According to r2SCAN ΔSCF, an O atom (neighbours In at 2.08 Å (which has 5 O), In at 2.23 Å (6 O), In at 2.24 Å (5 O), In at 2.28 Å (6 O)) in amorphous In-Zn oxide (In:Zn = 2:1) (defect-free, quenched sample 3) (remark: not checked against measurements; a learned potential made the glass) has a core-level O 1s binding-energy shift (relative to its element's mean in the defect-free film) of 0.00 eV.
According to HSE06 ΔSCF on r2SCAN geometries, an O atom (of a hydroxyl; neighbours Zn at 2.01 Å (which has 4 O), Ga at 2.01 Å (5 O); H at 0.966 Å; 0.97 Å from the defect) at interstitial H (charge +1; as a hydroxyl; nearest metals Ga at 2.4 Å, Ga at 2.4 Å, Zn at 2.4 Å, Ga at 2.8 Å and Zn at 3.1 Å) in a-InGaZnO (In:Ga:Zn = 1:4:1) (remark: a learned potential made the glass; without the cell's charged background, about 0.2 eV higher per unit of positive charge) has a core-level O 1s binding-energy shift (relative to its element's mean in the defect-free film) of 1.61 eV.
At the HSE06 ΔSCF on r2SCAN geometries level, an O atom (neighbours Ga at 1.78 Å (which has 4 O), Ga at 1.79 Å (4 O); 3.26 Å from the defect) at an O vacancy (charge 0; the missing O was bonded to 1 In and 2 Ga; nearest metals Ga at 1.4 Å, In at 2.0 Å, Ga at 2.7 Å, Ga at 2.9 Å and Ga at 3.3 Å) in amorphous oxide of In and Ga in the atomic ratio 1:5 (remark: not checked against measurements; a learned potential made the glass) shows a core-level O 1s binding-energy shift (relative to its element's mean in the defect-free film) of -1.03 eV.
At the HSE06 ΔSCF on r2SCAN geometries level, a hydroxyl's O at interstitial H (charge -1; with two electrons trapped on metals) in a-InGaZnO (In:Ga:Zn = 4:1:1) (remark: a learned potential made the glass; without the cell's charged background, about 0.2 eV higher per unit of positive charge; some sites may ionize in a larger cell; some sites aren't minima in HSE06; most sites include a lasting rearrangement of the glass; most sites are probably less stable than at charge +1) shows a core-level O 1s binding-energy shift (relative to its element's mean in the defect-free film, mean over 30 sites) of 1.20 eV, a core-level O 1s binding-energy shift (relative to its element's mean in the defect-free film, lowest of 30 sites) of 0.40 eV, a core-level O 1s binding-energy shift (relative to its element's mean in the defect-free film, highest of 30 sites) of 2.78 eV, a core-level O 1s binding-energy shift (relative to its element's mean in the defect-free film, mean over the 7 sites where it's bonded to 2 In) of 0.92 eV, a core-level O 1s binding-energy shift (relative to its element's mean in the defect-free film, mean over the 7 sites where it's bonded to 2 In and 1 Zn) of 1.17 eV and a core-level O 1s binding-energy shift (relative to its element's mean in the defect-free film, mean over the 7 sites where it's bonded to 3 In) of 1.25 eV.
According to r2SCAN ΔSCF on r2SCAN+rVV10 geometries, an O atom (bonded to Mo) of intact adsorbed MoOCl4 on bare (101) surface of anatase TiO₂ (coverage 0.86 per nm²) (remark: not checked against measurements; partly dissociated, with a bond stretched by over 18%; at best metastable, as a reacted form is lower) has a core-level O 1s binding-energy shift (relative to O bonded to Mo in gaseous MoOCl4) of -1.94 eV, an initial-state part of the O 1s shift (relative to O bonded to Mo in gaseous MoOCl4) of -0.48 eV and a final-state (screening) part of the O 1s shift (relative to O bonded to Mo in gaseous MoOCl4) of -1.46 eV.
According to r2SCAN ΔSCF, the O atom (of those within 4 Å) whose 1s level changes most at an O vacancy holding two H (charge 0) in amorphous oxide of Ga and Zn in the atomic ratio 5:1 (remark: not checked against measurements; a learned potential made the glass; some sites include a lasting rearrangement of the glass) has a core-level O 1s binding-energy shift (relative to its element's mean in the defect-free film, mean over 8 sites) of 0.09 eV, a core-level O 1s binding-energy shift (relative to its element's mean in the defect-free film, lowest of 8 sites) of -0.62 eV, a core-level O 1s binding-energy shift (relative to its element's mean in the defect-free film, highest of 8 sites) of 1.02 eV and a scatter (1σ) of the core-level O 1s binding-energy shift (over 8 sites) of 0.55 eV.
At the HSE06 ΔSCF on r2SCAN+rVV10 geometries level, an O atom (bonded to C, and to Hf of the surface) of intact adsorbed RuCpEt(CO)2 on hydroxylated m-HfO₂(1̄11) slab with 2.3 singly coordinated and 2.3 bridge-bonded OH groups per nm² of surface (coverage 0.76 per nm²) (remark: not checked against measurements) shows a core-level O 1s binding-energy shift (relative to O bonded to C in gaseous RuCpEt(CO)2) of -0.10 eV.
According to PBEsol ΔSCF on HSE06 geometries, an O atom (bonded to 3 Si at 1.75 to 1.76 Å; 4.2 Å from the defect's centre; 3.1 Å into the amorphous SiO2 from the interface at the Si face (0001) of 4H-SiC) at an O vacancy (charge +1; spin moment 1 μB; 5.4 Å into the amorphous SiO2 from the interface at the C face (000-1) of 4H-SiC) in a stack of nitrided 4H-SiC/SiO₂ stack with (0001) and (000-1) interfaces (remark: atoms' shifts narrowly missed their lab check; one small model of the interface; the mean of any spin-split line; the carrier is trapped on other atoms nearby; not converged with the cell's size) has a core-level O 1s binding-energy shift (relative to the same atom without the defect) of 2.53 eV.